Calculated properties

Crystal & System & Theory & Remark & Bader charge of the reacting W atom at the transition state [e] & Bader charge of the reacting Hf atom at the transition state [e] & Bader charge of the reacting N atom at the transition state [e] \\
\hline
clean tungsten (110) surface & reaction Hf(NMe2)4 → Hf(NMe2)3* + NMe2* (Hf(NMe2)4 = tetrakis(dimethylamido)hafnium) at a full inhibitor layer of ethanethiol (bound by EtSH → C2H5S* + ½ H2; 6.1 per nm²), less one molecule per cell,, 1.48 nm² surface unit cell & r2SCAN+rVV10 & an unconfirmed saddle & 0.23 & 2.37 & -1.15 \\